We ran ωB97M-V//ωB97X-D3(BJ) on the gas-phase reaction TaCl4(NiPr2)⁻ → TaCl4 + NiPr2⁻ (remark: not checked against measurements) and found that its ΔE_diss(0 K) is 4.53 eV.
When the reaction [Au(C2H4O2)(OH)(H2O)2]²⁺ ⇌ [Au(C2H3O2)(OH)(H2O)2]⁺ + H⁺ in aqueous solution (ligand, in any protonation state: acetate) is calculated with DLPNO-CCSD(T)/CBS//B3LYP-D4 plus ωB97M-V/SMD solvation with no outer waters and a literature proton hydration energy (remark: the same calculation in ωB97M-V/SMD missed its lab check; the method's mean absolute error on like measurements is 4.4 log units), the pK_a at 25 °C is -11.4.
We ran PBEsol (partly with r²SCAN force constants) + T-matrix and Boltzmann transport on K on Zn's site in wurtzite ZnO in P63mc (charge -1, no free-carrier scattering, 1e20 defects/cm³) (remark: the same calculation in r2SCAN missed its lab check on dopants that give free carriers; the defect's scattering is probably a little low; the longest shear waves are probably too slow) and found that its average rate of phonon scattering by defects at 0.5 THz from bond-stiffness changes alone is 0.12 ns⁻¹ and its average rate of phonon scattering by defects at 1 THz from bond-stiffness changes alone is 1.8 ns⁻¹.
We ran GGA-PBEsol on a single sodium adatom on the chlorine-terminated (111) surface of silicon (one chlorine atom per top-layer atom) (remark: the same calculation in r2SCAN+rVV10 missed its lab check on metal adatoms) and found that its adatom adsorption energy, E_ads = E(slab+atom) − E(slab) − E(atom) is -2.039 eV.
When the gas-phase dissociation AsMe2(NEtMe) → AsMe2 + NEtMe is calculated with CCSD(T)//ωB97X-D3(BJ) (remark: not checked against measurements), the bond strength (BDE, 0 K) is 2.48 eV.
When the reaction Al(CH3CH(CH2)CH3)3* → Al(CH3CH(CH2)CH3)2* + CH3CH(CH2)CH3* on Al-terminated RuAl(100) precovered with 6.2 CO per nm² (slab cell with a surface area of 1.61 nm²) is calculated with rev-vdW-DF2 (remark: this method missed its lab check on clean surfaces' barriers; the barrier may be far too high, as the path may not begin at the reactant's lowest pose; the layer rearranges into a higher form than its reference, and a lower one may exist; any barrier to entering the layer is left out; only an estimate, as no saddle converged), the apparent activation barrier, referenced to the gas-phase reactant is -0.46 eV.
We ran CCSD(T)//ωB97X-D3(BJ) on the reaction HfF4(CO)(g) + e⁻ → HfF3(CO)(g) + F⁻(g) (remark: not checked against measurements) and found that its reaction threshold energy from thermochemistry at 0 K is 3.42 eV.
When Ni on Ta's site in Ta in P42/mnm (the lowest of the inequivalent sites) is calculated with optB86b-vdW on r²SCAN geometries (remark: not checked against measurements), the Ni defect formation energy (reference: elemental bulk Ni) is -0.44 eV.
When breakdown of RhCl(CO)2* into RhCl(CO)* and CO* on an Rh(211) surface carrying a preadsorbed Si layer of 3.7 atoms per nm² (slab cell with a surface area of 1.07 nm²) is calculated with r²SCAN+rVV10//rev-vdW-DF2 (remark: the same calculation in rev-vdW-DF2 missed its lab check on clean surfaces' barriers; the slab's lower magnetic state isn't used; the clean surface's value is doubtful), the ΔEa,app (covered − clean), with gas-phase reference states is -0.18 eV.
When the nearest metal to an H on metal at an O vacancy holding two H (charge +2) in amorphous InZnO_x (In/Zn = 5/1) is calculated with HSE06 ΔSCF on r²SCAN geometries (remark: not checked against measurements; a learned potential made the glass; without the cell's charged background, about 0.2 eV higher per unit of positive charge; some sites include a lasting rearrangement of the glass), the In 3d BE shift vs. the defect-free film's In mean (average of 4 In sites) is 0.42 eV, the In 3d BE shift vs. the defect-free film's In mean (lowest of 4 In sites) is 0.15 eV and the Eb(In 3d, highest of 4 In sites) − Eb(In 3d, defect-free film mean) is 0.64 eV.
We ran rev-vdW-DF2//r²SCAN+rVV10 on initially clean a-Al2O3 after O → 2 Br exchange at 5.4 O sites per nm² (1.11 nm² slab cell) (remark: a rebuilt layer, which a real surface needn't reach; one patch of a glass that a learned potential made; the slab may be too thin) and found that its modification-induced vacuum level shift, measured against the potential deep inside the slab is 1.26 eV.
We ran r²SCAN on r²SCAN+rVV10 geometries on an I atom (in I2Sb; bonded to Sb; one of 2 alike) of the adsorbed product of the step O-H* + SbI3 → O-SbI2* + HI on α-cristobalite SiO2(101) with 4.9 single silanols per nm² (coverage 0.61 per nm²) (remark: the product may have lower forms) and found that its I Bader charge (ground state) is -0.36 e and its full span of initial-state I 3d5/2 XPS shifts within the set of like atoms (highest − lowest) is 0.10 eV.
We ran r²SCAN on H_i defect in amorphous Ga-Zn oxide, cation ratio Ga:Zn = 2:1 (remark: a learned potential made the glass; the activation energy is too high, to judge by measurements) and found that its spread (σ) between samples of the long-range migration energy barrier from the most stable site, charge +1 is 0.15 eV.
We ran rev-vdW-DF2 on the band of the N-C stretch of CH3 bonded to N (mixed with the N-C stretch of CH2 bonded to C and N; C-C stretch of CH3 bonded to C; the higher in wavenumber of 2 such; one mode per cell) at the reacting site before the step N-Hf(NH2)(NEtMe)2* + NH3 → N-Hf(NH2)2(NEtMe)* + HNEtMe (earlier: Hf(NEtMe)4 binds at N-H and loses NEtMe as HNEtMe, then NH3 replaces the grafted group's NEtMe with NH2, releasing HNEtMe) on β-Si3N4(0001) with 6.0 NH2/nm² and 6.0 NH/nm² (1.5 nm² per periodic cell) (remark: not checked against measurements) and found that its absolute IR intensity A per cell (E-field perpendicular to the surface) is 1.8 km/mol.
We ran r²SCAN+rVV10 with PBEsol's Born charges and ε∞ on rutile-phase TiO2 containing 1 Ga and 1 V in place of Ti atoms per 16 formula units (clamped single-domain crystal at 0 K, lowest-energy atomic arrangement found, optimized at zero stress, space group Cm, referred to ideal rutile axes a ≤ b) (remark: this method missed its lab check; the cell is polar, so this may be a frozen ferroelectric's response; undoped rutile TiO2 comes out much too soft) and found that its εr along c between E = −1 and +1 MV/cm is 164, its induced polarization P_ind at E = 1 MV/cm (along c, stiffer polarity) is 14.12 μC/cm², its energy-storage density W at E = 1 MV/cm (E ∥ c, stiffer polarity) is 6.70 J/cm³, its induced polarization P_ind at E = 1 MV/cm (along c, softer polarity) is 14.66 μC/cm² and its energy stored per unit volume at 1 MV/cm with the field along c in the more easily polarised sense is 6.79 J/cm³.
We ran r²SCAN on an O atom (bonded to 2 In and 1 Ga; 2.58 Å from the defect) at interstitial H (charge -1; as H on metal; nearest metals Zn at 1.6 Å, Ga at 1.8 Å, In at 2.8 Å, In at 3.1 Å and In at 3.3 Å) in amorphous phase of In-Ga-Zn-O with 2:1:2 cation stoichiometry (remark: not checked against measurements; a learned potential made the glass; usually not the lowest form at this charge; without the cell's charged background, about 0.2 eV higher per unit of positive charge; with the core hole its sign may differ) and found that its O 1s binding energy shift in the initial-state approximation, relative to the O mean in the pristine film is 0.32 eV and its O 1s BE shift (initial state only, same atom, defective minus pristine) is -0.20 eV.
We ran RPBE on r²SCAN geometries on vacancy-mediated iridium diffusion in zirconium disilicide in #63 (substitutional on the Zr site, bound to V_Zr, lattice parameters c < a < b) (remark: the same calculation in r2SCAN missed its lab check; an upper bound) and found that its activation energy for diffusion with a frozen-in vacancy concentration is 3.38 eV.
We ran r²SCAN+rVV10 on the band of the skeletal bend at Mo bonded to Cl, two O and S (one mode per cell) at the reacting site after the step S-H* + MoO2Cl2 → S-MoO2Cl* + HCl on 2×1-reconstructed (100) face of germanium with each row consisting of identically oriented SH–Ge–Ge–H dimers (1.3 nm² per periodic cell) (remark: the product may have lower forms) and found that its harmonic vibrational wavenumber ν̃ is 311 cm^-1 and its harmonic freq. (deuterated, H → D) is 311 cm^-1.
When the reaction Ti(N(CH3)2)2Cl* → Ti(N(CH3)2)2* + Cl* on Si/Ti-terminated Ti5Si3(0001) is calculated with rev-vdW-DF2 (remark: the program warned about an electronic state), the breaking Ti-Cl bond distance at the TS is 3.47 Å, the magnitude of the TS imaginary frequency with the slab atoms held fixed is 89 cm^-1, the transition-state net Bader charge of the adsorbate is -0.58 e and the ZPVE correction to the forward barrier height is -0.06 eV.
When one argon atom captured by a single vacancy in palladium in #225 (Ar with 12 Pd in its coordination shell, energy to create the vacancy included, uptake from Ar gas) is calculated with PBEsol on rescaled r²SCAN geometries (remark: not checked against measurements; run without spin, though r2SCAN would give the crystal moments), the E_sol (no ZPE) is 4.85 eV and the impurity solution energy after r2SCAN zero-point correction is 4.89 eV.
When W migration along the hcp Ru (11-21)[1-100] symmetric tilt GB is calculated with GGA-PBEsol (remark: the same calculation in r2SCAN missed its lab check), the activation energy for diffusion along [1-100] (including any defect formation energy) is 3.50 eV, the activation energy for diffusion along [11-2-6] (including any defect formation energy) is 3.50 eV, the activation energy in the easiest direction minus the bulk value is -2.05 eV and the Qgb,min − Q_bulk + E_seg is -2.23 eV.
We ran GGA-PBEsol on tetragonal (P42/nmc) HfO2 co-doped with 6.25 at.% Y and 3.12 at.% Mo (cation basis) (fully relaxed, single Hf29Y2MoO64 SQS) (remark: the same calculation in r2SCAN+rVV10 missed its lab check; the tetragonal cell is distorted, and is tetragonal only on average; the cell is held, and may deform if free; functionals disagree widely) and found that its ⟨ε^S⟩, static relative permittivity is 32.7, its lowest principal static dielectric constant at constant strain is 25.9, its intermediate principal low-frequency dielectric constant at constant strain, ionic plus electronic is 33.6 and its ε_max^S (static, largest principal value) is 38.6.
We ran harmonic transition-state theory on RPBE//rev-vdW-DF2 on the decomposition of Ti(CH3)Cl3* into Ti(CH2)Cl3* and H* over Si-terminated C54 TiSi2(111) with N(CH3)2 preadsorbed at 3.7 × 10¹⁴ cm⁻² (slab cell with a surface area of 1.36 nm²) (remark: the barrier may be far too high, as the path may not begin at the reactant's lowest pose; may be too fast, as any rise to the separated fragments isn't counted) and found that its log10(kf/s⁻¹) at 200 °C is -17.3, its log10(kf/s⁻¹) at 300 °C is -12.4, its log10(kf/s⁻¹) at 400 °C is -9.0 and its log10(reaction probability per collision from the gas) at 300 °C, site blocking by the layer ignored is -29.3.
We ran RPBE on r²SCAN geometries on Mn migration by the vacancy mechanism in ScAl in Pm-3m (on Sc's site, paired with a vacancy of Sc) (remark: not checked against measurements) and found that its Eb(solute–vacancy), with Eb > 0 for attraction is 0.14 eV.